phosphorus pentoxide (space group C2/m, No. 12) by r2SCAN+rVV10 -> density 2.75 g/cm³, energy above competing phases 32 meV/atom, cohesive energy 5.18 eV/atom [observed: P4O10 (amorphous): cohesive energy = 1626.8 kcal/mol (298 K, thermochemical); P4O10 (phase not stated): density = 2300 kg/m³ (298 K)]
Mn3Fe (space group P4/mmm) by DFT (r2SCAN) -> density 7.00 g/cm³, energy above competing phases 49 meV/atom, cohesive energy 3.54 eV/atom, states at Fermi level 0.44 per eV per atom
Cu$_2$Hg$_2$SnO$_5$ (space group P$\bar{1}$, No. 2) by r2SCAN+rVV10 -> density 8.33 g/cm³, energy above competing phases 150 meV/atom, cohesive energy 3.59 eV/atom, states at Fermi level 0.04 per eV per atom
LaTa$_2$NbN$_6$ (space group C2/m, No. 12) by DFT (r2SCAN) -> density 8.54 g/cm³, energy above competing phases 25 meV/atom, cohesive energy 6.82 eV/atom
Dy$_2$MnSi (space group Pmma, No. 51) by DFT (r2SCAN) -> density 7.45 g/cm³, states at Fermi level 0.717 per eV per atom
NbOF (space group Pmmm, No. 47) by DFT (r2SCAN) -> density 3.91 g/cm³, energy above competing phases 128 meV/atom, cohesive energy 6.10 eV/atom, states at Fermi level 0.29 per eV per atom
In$_2$GeTe (space group I$\bar{4}$2d, No. 122) by r2SCAN+rVV10 -> density 5.54 g/cm³, energy above competing phases 6 meV/atom, cohesive energy 3.18 eV/atom
LaMg2AsS5 (space group P-1) by r2SCAN+rVV10 -> density 3.68 g/cm³, energy above competing phases 72 meV/atom, cohesive energy 4.38 eV/atom